DFT results

Within r²SCAN+rVV10, Fd-3m Ge(110) on Cm ScAl3N4(010) [wurtzite (11-20)] is found to have a work of separation W_sep of 1.47 J/m^2, a minimum atom–atom distance between film and substrate of 1.92 Å and a potential step due to the interface dipole of 1.68 eV.

cubic LaZn(100) on cubic CaO(100) was studied in r²SCAN+rVV10 (remark: this method failed a lab check: work of separation), where its work of separation W_sep equals 1.00 J/m^2.

cubic AlAs(110) on cubic CaO(100) was studied in r²SCAN+rVV10, where its work of separation W_sep equals 0.75 J/m^2, its minimum atom–atom distance between film and substrate equals 1.83 Å and its potential step due to the interface dipole equals 2.94 eV.

Within r²SCAN+rVV10, grossite CaAl4O7(110) on monoclinic Y2Si2O7(110) is found to have a work of separation W_sep of 1.71 J/m^2, a minimum atom–atom distance between film and substrate of 1.77 Å and a potential step due to the interface dipole of -0.32 eV.

Within r²SCAN+rVV10, Pt(111) on MgAl2O4(001) (remark: this method failed a lab check: a work of adhesion's change between two substrates) is found to have a work of separation W_sep of 0.92 J/m^2, an adhesion work (no more than twice the surface energy of the metal) of 0.92 J/m^2 and a wetting angle θ of 124 degrees.

hexagonal MoP(10-11) on tetragonal ZnGeP2(110) was studied in r²SCAN+rVV10 (remark: this method failed a lab check: work of separation), where its work of separation W_sep equals 2.21 J/m^2.

orthorhombic Pd3S(111) on MAX-phase Ti2GaN(0001) was studied in r²SCAN+rVV10, where its work of separation W_sep equals 4.70 J/m^2, its minimum atom–atom distance between film and substrate equals 2.47 Å and its contact potential difference (CPD) equals -0.19 eV.

Within r²SCAN+rVV10, tetragonal Mo3B2(100) on cubic ZrIr3(100) is found to have a work of separation W_sep of 5.78 J/m^2, a minimum atom–atom distance between film and substrate of 2.13 Å and a contact potential difference (CPD) of -0.60 eV.

Fe(110) on CaF2(111) (fluorite structure) was studied in r²SCAN+rVV10 (remark: this method failed a lab check: a work of adhesion's change between two substrates), where its work of separation W_sep equals 0.49 J/m^2, its adhesion work (no more than twice the surface energy of the metal) equals 0.49 J/m^2 and its wetting angle θ equals 146 degrees.

Within r²SCAN+rVV10, Pnma ZrPtGe(001) on Fm-3m Ag(111) is found to have a work of separation W_sep of 2.37 J/m^2, a minimum atom–atom distance between film and substrate of 2.62 Å and a contact potential difference (CPD) of -0.01 eV.

Within r²SCAN+rVV10, F-43m CdS(111)A on R3m MoS2(0001) is found to have a work of separation W_sep of 0.36 J/m^2, a minimum atom–atom distance between film and substrate of 3.16 Å and a potential step due to the interface dipole of 0.19 eV.

Within r²SCAN+rVV10, tetragonal ZrSiS(001) on B2 PrHg(100) is found to have a work of separation W_sep of 1.88 J/m^2, a minimum atom–atom distance between film and substrate of 2.84 Å and a contact potential difference (CPD) of 1.60 eV.

Within r²SCAN+rVV10, Pnma NiSi(001) on P63/mmc CaIn2P2(0001) (remark: this method failed a lab check: work of separation) is found to have a work of separation W_sep of 1.96 J/m^2.

Ir(001) on Na2O(110) was studied in r²SCAN+rVV10 (remark: this method failed a lab check: a work of adhesion's change between two substrates), where its work of separation W_sep equals 1.81 J/m^2, its adhesion work (no more than twice the surface energy of the metal) equals 1.81 J/m^2 and its wetting angle θ equals 119 degrees.

Within r²SCAN+rVV10, orthorhombic CaH2(100) on cubic YN(100) is found to have a work of separation W_sep of 1.37 J/m^2, a minimum atom–atom distance between film and substrate of 2.20 Å and a potential step due to the interface dipole of 0.94 eV.

Ti(0001) on TiSi2(111) (C54 structure) was studied in r²SCAN+rVV10 (remark: this method failed its lab check), where its work of separation W_sep equals 3.85 J/m^2, its adhesion work (no more than twice the surface energy of the metal) equals 3.85 J/m^2 and its wetting angle θ equals 53 degrees.

cubic PbSe(110) on rhombohedral CaCN2(01-12) was studied in r²SCAN+rVV10, where its work of separation W_sep equals 0.43 J/m^2, its minimum atom–atom distance between film and substrate equals 2.64 Å and its potential step due to the interface dipole equals 0.51 eV.

Within r²SCAN+rVV10, Cu3Au(111) on Mo-terminated Mo2B(001) is found to have a work of separation W_sep of 3.89 J/m^2, an adhesion work (no more than twice the surface energy of the metal) of 3.26 J/m^2, a wetting angle θ of 0 degrees and a vertical distance across the interface of 2.20 Å.

Within r²SCAN+rVV10, trigonal BaMg2Bi2(0001) on cubic Rb2Se(111) is found to have a work of separation W_sep of 0.46 J/m^2, a minimum atom–atom distance between film and substrate of 2.57 Å and a potential step due to the interface dipole of 2.22 eV.

Fm-3m Pt(111) on Fm-3m KBr(100) was studied in r²SCAN+rVV10 (remark: this method failed a lab check: work of separation), where its work of separation W_sep equals 0.59 J/m^2.

hexagonal Be(0001) on InSe(0001) (P-6m2) was studied in r²SCAN+rVV10 (remark: this method failed a lab check: work of separation), where its work of separation W_sep equals 0.25 J/m^2.

P63mc MoN(11-20) on P63/mmc Cr2AlC(0001) was studied in r²SCAN+rVV10, where its work of separation W_sep equals 4.67 J/m^2, its minimum atom–atom distance between film and substrate equals 2.02 Å and its contact potential difference (CPD) equals -0.70 eV.

Within r²SCAN+rVV10, rhombohedral Sb2Te3(0001) on rhombohedral Ge4As2Te7(0001) is found to have a work of separation W_sep of 0.35 J/m^2, a minimum atom–atom distance between film and substrate of 3.87 Å and a potential step due to the interface dipole of -0.07 eV.

Within r²SCAN+rVV10, fcc Co(111) on 413 MAX phase AlTi4N3(0001) is found to have a work of separation W_sep of 5.19 J/m^2, a minimum atom–atom distance between film and substrate of 2.38 Å and a contact potential difference (CPD) of 0.06 eV.

Within r²SCAN+rVV10, cubic Tl2PtCl6(100) on monoclinic Ag2SiS3(001) is found to have a work of separation W_sep of 0.42 J/m^2, a minimum atom–atom distance between film and substrate of 2.74 Å and a potential step due to the interface dipole of -0.50 eV.

Within r²SCAN+rVV10, Ni(111) on NbB(111) (remark: this method failed its lab check) is found to have a work of separation W_sep of 4.67 J/m^2, an adhesion work (no more than twice the surface energy of the metal) of 4.67 J/m^2 and a wetting angle θ of 27 degrees.

hexagonal Hf5Ge3(10-10) on cubic GaAs(110) was studied in r²SCAN+rVV10 (remark: this method failed a lab check: work of separation), where its work of separation W_sep equals 2.53 J/m^2.

α-Ge3N4(10-10) on cubic SrCl2(110) was studied in r²SCAN+rVV10, where its work of separation W_sep equals 0.86 J/m^2, its minimum atom–atom distance between film and substrate equals 2.20 Å and its potential step due to the interface dipole equals 1.09 eV.

body-centered cubic Nb(110) on cubic IrP3(110) was studied in r²SCAN+rVV10 (remark: this method failed a lab check: work of separation), where its work of separation W_sep equals 3.79 J/m^2.

Within r²SCAN+rVV10, Mo(110) on NbB(010) is found to have a work of separation W_sep of 4.95 J/m^2, an adhesion work (no more than twice the surface energy of the metal) of 4.95 J/m^2, a wetting angle θ of 62 degrees and a vertical distance across the interface of 2.25 Å.

Within r²SCAN+rVV10, cubic SrPd2(110) on cubic Mg2Ge(110) (remark: this method failed a lab check: work of separation) is found to have a work of separation W_sep of 2.05 J/m^2.

orthorhombic ScGe(111) on D019 Ti3Al(20-21) was studied in r²SCAN+rVV10, where its work of separation W_sep equals 3.15 J/m^2, its minimum atom–atom distance between film and substrate equals 2.72 Å and its contact potential difference (CPD) equals -0.09 eV.